Simulation summary

hybrid DFT (HSE06) predicts that AgBC₄N₄ (P4̄3m) has a calculated smallest direct gap of 6.166 eV and a median energy of the optical transitions of 10.47 eV.
BEEF-vdW predicts that Ta₃Ge (I4̄) has a density of states within about 0.4 eV of the Fermi level of 0.655 states/eV per atom.
DFT (r2SCAN) gives AgSnLaN (Cmcm) a formation energy of -0.3 eV/atom.
PET-OMat-S (machine-learned potential) gives Y2HfCu6 (P6/mmm) a shear modulus (Hill average) of 21.42 GPa, a Young's modulus (Hill average) of 59.47 GPa, an elastic constant C11 of 145.0 GPa, an elastic constant C12 of 106.0 GPa, an elastic constant C13 of 69.36 GPa and an elastic constant C33 of 84.92 GPa.
DFT (PBEsol) predicts that scheelite-type BaWO4 (I41/a) has a calculated smallest direct gap of 4.654 eV.
DFT (r2SCAN) gives In₂Nb₃Hf (P1) (-1% biaxial strain in the (001) plane) a density of states within about 0.4 eV of the Fermi level of 0.714 states/eV per atom, an energy relative to the unstrained cell of 2.676 meV/atom and a mean in-plane stress, positive in tension of -2.234 GPa.
PET-OMat-S (machine-learned potential) predicts that Sr4Ni3P (Pmm2) (remark: without LO-TO splitting) has a highest zone-center phonon frequency of 324 cm-1.
hybrid DFT (HSE06) predicts that Li2CdTe2 (P21/m) (at 0.5 GPa) has a calculated smallest direct gap of 1.358 eV.
r²SCAN+D3(BJ) predicts that ZrSeTe (C2/m) has a formation energy of -1.3 eV/atom.
DFT (LDA) predicts that TeI4 (I41/amd) has a mean electron effective mass of 1.18 m_e.
r²SCAN+rVV10 predicts that CoTaSe₅ (Cmcm) (+1.5% uniaxial strain along [100]) has a longest distance from Se to its first shell of neighbours of 2.652 Å and a mean transverse strain of -0.486 %.
hybrid DFT (HSE06) predicts that Cu2AlBS4 (Aem2) has a median energy of the optical transitions of 7.365 eV and an energy relative to the I-4 order of 48.34 meV/atom.
DFT (PBEsol) gives Ca2MgO3 (Immm) a formation energy of -2.9 eV/atom.
DFT (PBEsol) gives NiCo₅Fe₂ (I4/mmm) (-1% uniaxial strain along [001]) a density of states within about 0.2 eV of the Fermi level of 1.031 states/eV per atom, a spin polarisation near the Fermi level of -54.36 %, a largest spin moment on one atom of 2.533 μB, a magnetocrystalline anisotropy (positive for an easy axis) of -0.009 meV/atom, a magnetocrystalline anisotropy per volume (positive for an easy axis) of -0.141 MJ/m³ and an orbital moment of the most magnetic element of 0.047 μB.
SevenNet-0 (machine-learned potential) predicts that karrooite (Ti₂MgO₅) (+1.8% shear strain between [010] and [100]) has an energy relative to the unstrained cell of 0.572 meV/atom and a shear stress of 0.871 GPa.
PET-OMat-S (machine-learned potential) predicts that In₄BAs₃Sb₂ (R3m) has a volume of 29 Å³/atom.